{"formula": "Mg2CuAl", "sg": "P6_3/mmc", "xc": "r2SCAN", "electronic DOS in a window of about ±0.2 eV centered on the Fermi energy [states/eV per atom]": 0.279}
{"formula": "Ti3GaVSe8", "sg": "R3m", "xc": "r2SCAN", "remark": "doubtful: it includes the strain energy of another functional's geometry", "ΔHf [eV atom⁻¹]": -1.2}
{"formula": "CaMg", "sg": "Pm-3m", "xc": "PBEsol", "electronic DOS in a window of about ±0.2 eV centered on the Fermi energy [states/eV per atom]": 0.914, "Fermi velocity averaged over the Fermi surface [10⁵ m/s]": 5.324, "G_Hill [GPa]": 14.57, "isotropic Young's modulus in the Voigt–Reuss–Hill (VRH) scheme [GPa]": 36.98, "stiffness matrix element C11 [GPa]": 34.21, "stiffness matrix element C12 [GPa]": 22.92}
{"formula": "Rh2Al3", "sg": "Fddd", "xc": "OFR2", "remark": "doubtful: it includes the strain energy of another functional's geometry", "energy relative to the I4/mmm phase [meV atom⁻¹]": 26.67}